DFT results

Mg on the W site at the (114)[1-10] symmetric tilt grain boundary in C11b WSi2, solute at the W site with the most free volume, 1 atom per 0.82 nm² | r2SCAN (remark: not checked against measurements) | ΔE_seg from a substitutional site in bulk WSi2 (negative = attractive) -1.29 eV